r2SCAN+rVV10 run on Sn2Te3 (R-3m), -1.5% (0001) biaxial strain (remark: doubtful: it relaxed to a cell whose proportions differ from the given one's by over 8%) finished: V/N = 32 Å3/atom
PET-OMAD-S (machine-learned potential) run on MoAlO2 (R-3m), at 16 GPa finished: V/N = 10 Å3/atom
HSE06 run on Y2RuZnC (P4/mmm) finished: V/N = 19 Å3/atom
WC run on K2Pd (P6/mmm) finished: V/N = 28 Å3/atom
HSE06 run on BaSrLaBiO6 (Cm) finished: V/N = 16 Å3/atom
rev-vdW-DF2 run on SnZnSe2 (P3m1), pressurized to 4 GPa finished: V/N = 25 Å3/atom
PBEsol run on FePt6Hg (P4/mmm) finished: V/N = 15 Å3/atom
HSE06 run on fergusonite LuNbO4 (C2/c) finished: V/N = 12 Å3/atom